With WC, we obtain for the neutral O(i) defect in Ag (27-atom cell) (remark: doubtful) a density of states within about 0.4 eV of the Fermi level of 0.304 states/eV per atom. Calculations on orthorhombic ordered Hf0.125Zr0.125Ti0.75Si [Cmmm] with DFT (PBE) (remark: doubtful: it includes the strain energy of another functional's geometry) yield an energy of formation of -0.49 eV/atom. With SCAN, we obtain for In substituting for Sb in Ti3Sb [Pm-3n] (1 in 8) a density of states within about 0.4 eV of the Fermi level of 1.358 states/eV per atom. Calculations on monoclinic ScAlIn2O6 [Cm] with SCAN yield a hole mass (harmonic mean over directions) of 3.199 m_e. Calculations on TiVO4 [Cmmm] with DFT (PBEsol) yield a density of states within about 0.2 eV of the Fermi level of 0.486 states/eV per atom, a spin polarisation near the Fermi level of 99.56 % and a largest spin moment on one atom of 0.924 μB. With PBE+D3, we obtain for trigonal Ga2AlAs3 [P3m1] a calculated smallest direct gap of 0.476 eV. Calculations on the neutral V(Ge) defect (6-fold site) in rhombohedral ordered Ge1.5Si1.5N4 [R-3m] (28-atom cell) with DFT (PBE) (remark: doubtful) yield a net spin moment of the cell of 4 μB. Calculations on the (11-20) surface of GdLaO3 [P3m1] (7.6 Å film) with DFT (PBEsol) yield a mean distance to the nearest neighbour of 2.230 Å, a distance between the film's outermost nuclei of 5.948 Å and a shortest distance between two atoms of 2.152 Å. In the lab, HfO2 (phase not stated) shows an electron affinity of 2.5 eV. With DFT (PBE), we obtain for an orthorhombic HfO2(001) slab [Pbca] (15.3 Å film) an electron affinity of 3.54 eV. Calculations on a nanosheet of monoclinic In4Ga2Se5S [Cm] (1 layer) with DFT-LDA yield a mean electron mass of 0.18 m_e. Calculations on Ga substituting for Zn in Cd3ZnSe4 [P-43m] (1 in 4) with PET-OMAD-S+D3(BJ) (machine-learned potential) yield a substitution energy of 0.41 eV. Calculations on Zn substituting for Ga in Ga3Al3As3SbP2 [P31m] (1 in 9) with WC yield a calculated widest gap near the Fermi level of 1.050 eV and a calculated gap between filled and empty levels of 0.000 eV. With MACE-MPA-0 (machine-learned potential), we obtain for trigonal ordered Cd0.25Zn0.75O [P3m1] an energy of formation of -1.43 eV/atom. Calculations on the neutral Hf(Nb) defect (site 2 of 2) in hexagonal ordered Hf0.75Zr0.25NbN2 [P-6m2] (32-atom cell) with DFT (r2SCAN) yield a density of states within about 0.4 eV of the Fermi level of 0.352 states/eV per atom. With DFT (r2SCAN), we obtain for a vacancy-ordered double perovskite Rb2TeCl6(111) slab [Fm-3m] (12.2 Å film) an ionization energy of 6.28 eV. With DFT-LDA, we obtain for a B1 MnO(001) slab (8.9 Å film) (remark: not the ground state; doubtful: it includes the strain energy of another functional's geometry) a surface energy of 1.10 J/m2. Calculations on a neutral Cu interstitial in InTe [P-6m2] (32-atom cell, Te-rich) with r²SCAN+D4 (remark: doubtful: it includes the strain energy of another functional's geometry) yield a defect formation energy of 1.58 eV. Calculations on the (11-20) surface of InBP2 [R3m] (5.5 Å film) with WC yield a surface energy of 0.27 J/m2. With DFT (PBEsol), we obtain for an alpha-CTa2(11-20) slab [P-3m1] (7.7 Å film) a density of states within about 0.2 eV of the Fermi level of 0.635 states/eV per atom. In experiments on SiO2 (phase not stated), the mean surface energy is 0.287 J/m² (surface free energy in vacuo). Calculations on an alpha-cristobalite SiO2(001) slab (8.8 Å film) with DFT-LDA yield a surface energy of 2.35 J/m2. With DFT (PBEsol), we obtain for the (100) surface of In3NPAs [Imm2] (6.0 Å film) a mean distance to the nearest neighbour of 2.366 Å, a distance between the film's outermost nuclei of 4.927 Å and a shortest distance between two atoms of 2.153 Å. With r²SCAN+D4, we obtain for a nanosheet of rhombohedral BiInSe2Te [R3m] (2 layers) a calculated band gap of 0.59 eV. Calculations on an orthorhombic MnP(001) slab [Pnma] (5.8 Å film) with DFT-LDA yield a work function of 5.10 eV. Calculations on the neutral Te(Mo) defect in hexagonal ordered W0.5Mo0.5Te2 [P-6m2] (24-atom cell, from the pure elements) with rev-vdW-DF2 yield a defect formation energy of 3.21 eV. With DFT (PBEsol), we obtain for triclinic BaPb2As2O8 [P1] an energy of formation of -1.70 eV/atom. Calculations on monoclinic GaAl3B2AsP5 [Cm] with PBE+D3(BJ)+SOC (remark: doubtful: it includes the strain energy of another functional's geometry) yield an energy of mixing from GaAl3B2P6 and GaAl3B2As6 in the Cm structure of -6.317 meV/atom. With DFT (r2SCAN), we obtain for a 3C-SiC(110) slab [F-43m] (15.5 Å film, hydrogen-capped) an electron affinity of 3.18 eV. With DFT (PBE), we obtain for a tetragonal LiNiO2(001) slab [I41/amd] (6.2 Å film) a density of states within about 0.2 eV of the Fermi level of 0.529 states/eV per atom. With SevenNet-l3i5 (machine-learned potential), we obtain for tetragonal ordered InP0.2As0.8 [I-4m2] a volume of 29.0 Å³/atom. Measurements on the (110) surface of ZnTe (F-43m) find a surface energy of 0.56 J/m² ((110) face, fracture energy, fracture experiments). Calculations on a ZnTe(110) slab (10.7 Å film) with DFT (PBEsol) yield a surface energy of 0.34 J/m2. Calculations on rhombohedral ordered Mg0.5Cd0.5SnO3 [R3] with SevenNet-l3i5 (machine-learned potential) yield an elastic constant C44 of 42.88 GPa and a Poisson's ratio (Hill average) of 0.317. Calculations on a hexagonal Ba2AgAuBi2(11-20) slab [P-6m2] (5.0 Å film) with DFT (PBEsol) yield a calculated smallest direct gap of 0.923 eV.